DFT results

Q: What does PET-OMat-S (machine-learned potential) give for Ba2FeSnO6 [P4/mmm]?
A: The average volume per atom is 14.0 Å^3/atom.